| Crystal | Space group | Case | Functional | Remark | Result |
|---|---|---|---|---|---|
| the reaction CH2CH* + O* → CH2C* + OH* on Cu(111) | - | - | RPBE//rev-vdW-DF2 | not checked against measurements | reaction energy (each species adsorbed separately) -0.24 eV |
| Cl⁺ loss from the rearranged gas-phase Ta(SiCl3)Cl4⁺ ion to give Ta(SiCl3)Cl3 | - | - | ωB97M-V//ωB97X-D3(BJ) | not checked against measurements | dissociation energy at 0 K 8.55 eV |
| underdense amorphous InGaZnO4 of density 5.24 g/cm³ | - | O atom (bonded to 2 In and 2 Zn; 3.38 Å from the defect) at interstitial H (charge -1; as H on metal; nearest metals Zn at 1.7 Å, Zn at 1.8 Å, Ga at 3.3 Å, In at 3.5 Å and In at 3.6 Å) | HSE06 on r2SCAN geometries | such values missed their lab check; a learned potential made the glass; usually not the lowest form at this charge; includes a lasting rearrangement of the glass | quadrupole coupling C_Q of ¹⁷O 4.42 MHz |
| a rearranged form of amorphous Al2O3 with OH, after replacing 1.8 OH per nm² by F | - | 1.11 nm² cell | r2SCAN+rVV10 | one patch of a glass that a learned potential made | highest occupied level of the slab's upper half (relative to vacuum) -6.40 eV; lowest unoccupied level of the slab's upper half (relative to vacuum) -2.15 eV |
| Mo(110) with its terrace covered by 0.9 Cl per nm² | - | etch step *MoOCl2 + *Cl → MoOCl3(g) (the Mo is an adatom, and takes Cl from the terrace), periodic surface cell, 1.12 nm² in area | RPBE//r2SCAN+rVV10 | not checked against measurements; a structure isn't fully relaxed; the open-shell product is less sure | desorption energy of the gaseous product (from its lowest adsorbed form found) 2.97 eV |
| first transition state in the aqueous cleavage of the Ti-O bond of Ti(OH)3-OTi(OH)3 (a cluster model of TiO2) by HF2⁻ with NH4⁺ | - | 3 further explicit waters, etchant at 1 mol/L, its parts already together, a path on which the metal first binds the new group; at this point: Ti-F forms | ωB97M-V/SMD//B3LYP-D4 | - | Ti-O Wiberg bond order (bond to the leaving group) 0.88; intrinsic atomic orbital charge on the central Ti 1.50 e; intrinsic atomic orbital charge on the leaving O -0.77 e; Ti-F Wiberg bond order (forming bond) 0.08 |
| a free-standing (-111) film of 6 cation layers cut from monoclinic (P21/c) HfO2 | - | bare, doped with 1 N for O and 1 F for O per 44 Å² cell, dopants in the middle layers | LDA on r2SCAN+rVV10 geometries | not checked against measurements | solution energy (taking up HF and NH3 and giving off H2O) 1.676 eV per N; magnitude of the change on doping in the vacuum-level step 0.11 eV |
| Si2N2O with an amorphous structure | - | one triplet O2 molecule, min.-energy site, 1 cell, d(center–nearest atom) = 2.42 Å in pristine glass, min. contact d(O···O) = 2.54 Å | r2SCAN on r2SCAN+rVV10 geometries | not checked against measurements; a learned potential made the glass; the search can miss sites where the gas takes an electron or reacts | solution energy (from the free gas, negative if bound) 0.63 eV |
| α-CaF2 | - | Va_F center, most favourable atomic arrangement for each defect charge | HSE06 | the supercell may bias an open shell's anisotropy; not checked against measurements | change in formation energy at a hydrostatic volume change of -1.5% (charge 0) 7 meV; change in formation energy at a hydrostatic volume change of +1.5% (charge 0) -10 meV; change in formation energy at -2% biaxial strain in the (001) plane (charge 0) 4 meV; change in formation energy at +2% biaxial strain in the (001) plane (charge 0) -29 meV; change in formation energy at -1% strain under uniaxial stress along [110] (charge 0) 2 meV; change in formation energy at +1% strain under uniaxial stress along [110] (charge 0) -2 meV |
| Ca3Ag8 | Im-3m, no. 229 | r2SCAN-relaxed structure | PBEsol + Boltzmann transport with a constant mean free path | not checked against measurements | transverse orbital magnetoresistance Δρ/ρ (averaged over three axes, with field times mean free path at 100 T nm) 6.8 %; transverse orbital magnetoresistance Δρ/ρ (averaged over three axes, with field times mean free path at 1000 T nm) 170 %; longitudinal orbital magnetoresistance Δρ/ρ (averaged over three axes, with field times mean free path at 100 T nm) 3.6 %; longitudinal orbital magnetoresistance Δρ/ρ (averaged over three axes, with field times mean free path at 1000 T nm) 42 % |
| Pca2₁ ZrO2 with 3.12% Ta on cation sites and 1.56% N on anion sites | - | stress-free, Zr31TaO63N SQS supercell, one configuration | r2SCAN | - | mean static permittivity (at fixed strain) 26.3; static permittivity along the long axis a (at fixed strain) 22.0; static permittivity along b (at fixed strain) 28.4; static permittivity along the polar axis c (at fixed strain) 28.4 |
| gas-phase reaction BH2(nPr) → BH + C3H8 | - | - | CCSD(T)//PBE0-D3(BJ) | not checked against measurements | activation enthalpy at 298 K (one step) 381.6 kJ/mol |
| HCl-modified H-Si(111) (originally one H on each top Si, 1.7 HCl/nm² added) | - | recoil ejection of SiH2 from the surface, whole SiH2 group kicked along the outward surface normal, 2 Si–Si bonds to the surface, group's Si atom 0.93 Å below the topmost atom, 1.15 nm² cell, 0 K | r2SCAN molecular dynamics | not checked against measurements | outward kinetic energy left to the SiH2 once it has escaped (estimated after a recoil of 6.658 eV) 0.45 eV; outward kinetic energy left to the SiH2 once it has escaped (estimated after a recoil of 7.294 eV) 1.06 eV |
| [Ni(CO3)(H2O)4](aq) | - | distorted octahedral, triplet, ligand bound by 2 O; ligand, in any protonation state: carbonate | ωB97M-V/SMD//B3LYP-D4 with no outer waters | - | Wiberg bond order from Ni to the ligand's O 0.22; Wiberg bond order from Ni to water 0.15 |
| single Ca atom on unsupported monolayer hexagonal BN with a six-atom ring hole passivated by 6 H, one per rim atom | - | at its final position after adsorption | r2SCAN+rVV10 | this method missed its lab check | distance from the sheet's mid-plane 2.62 Å |
| SiH2Br2* → SiH2Br* + Br* on the Si-terminated tetragonal WSi2(112) surface | - | - | RPBE//rev-vdW-DF2 | - | energy of the transition state relative to the gas-phase reactant 0.44 eV |
| tungsten adatoms on the (110) face of tungsten | - | slab area 1.14 × 10⁻¹⁴ cm² per cell | r2SCAN+rVV10//rev-vdW-DF2 | not checked against measurements; at best metastable in rev-vdW-DF2; a forced packing, past saturation | mean formation energy per adsorbate (14.9 per nm², against W(s)) 0.35 eV |
| the gas-phase dissociative electron attachment e⁻ + AlCl(NMe2) → AlCl⁻ + NMe2 | - | - | PBE0-D3(BJ)//ωB97X-D3(BJ) | not checked against measurements | thermochemical threshold energy at 0 K 1.65 eV |
| the gas-phase reaction SiCl3(CH2CH2CH3) + Si(O)(OSiH3)2 → SiCl(OSiH3)2(OSiCl2(CH2CH2CH3)) | - | second reactant: a molecular model of a silanone, which is an Si=O; surface modeled: silica | PW6B95-D3(BJ)//ωB97X-D3(BJ) | not checked against measurements | reaction enthalpy at 298 K -323.0 kJ/mol |
| α-cristobalite SiO2(101) with 4.9 NH2 per nm² | - | band of the symmetric N-H stretch of NH2 bonded to Hf and Si (one mode per cell) at the reacting site after the step N-H* + HfCl4 → N-HfCl3* + HCl, 1.6 nm² cell | PBEsol | one of several forms of this termination; the product may have lower forms | mean length of the stretching bonds 1.036 Å |
| Al replacing In, plus added H, near the interface of an amorphous Al2O3 layer on amorphous In3GaZn2O8 | - | depth in a-In3GaZn2O8 = 6.6 Å, relative to interface 1 | HISS | one site in one model; not checked against measurements | passivation reaction energy (negative if exothermic) exchanging atoms with H2 molecules (Fermi level at mid-gap of amorphous In3GaZn2O8) -2.25 eV |
| wurtzite Al0.83Sc0.17N with In on 12.5% of the cation sites | - | stress-free, one quasi-random Al34Sc8In6N48 cell, uniform polarization reversal through the layered hexagonal structure | r2SCAN+rVV10 | not checked against measurements | switching barrier 194.2 meV per formula unit; energy of the reversed state relative to the start, with the dopants left in place 3.2 meV per formula unit; spontaneous polarization (half the charge switched along c) 121.5 μC/cm² |
| Y in place of Hf at the 180° domain wall on (010) in polar orthorhombic (Pca21) Hf0.5Zr0.5O2 | - | with the tetragonal pattern kept and the polar layers in register, cations ordered in planes that alternate along c, at +1% biaxial strain across the polar axis, charge -1, defect at (0, 0, 0) of the non-polar parent's cell, one defect per 53 Å² of wall | r2SCAN+rVV10 | not checked against measurements; uncorrected for its images' field, which can attract the wall | binding energy to the wall (positive if they attract) 0.005 eV; size of its energy difference between the two domains 0.000 eV |
| ligand-exchange pathway from SiCl(CH3)3 + SiH2Cl2 to SiCl2(CH3)2 + SiH2ClCH3 in the gas phase | - | - | transition-state theory with Eckart tunneling on r2SCAN-D4//ωB97X-D3(BJ) | not checked against measurements | log10 of the rate constant in cm³ molecule⁻¹ s⁻¹ (100 °C, high-pressure limit) -48.1; log10 of the rate constant in cm³ molecule⁻¹ s⁻¹ (200 °C, high-pressure limit) -41.3; log10 of the rate constant in cm³ molecule⁻¹ s⁻¹ (300 °C, high-pressure limit) -36.8; log10 of the rate constant in cm³ molecule⁻¹ s⁻¹ (400 °C, high-pressure limit) -33.6 |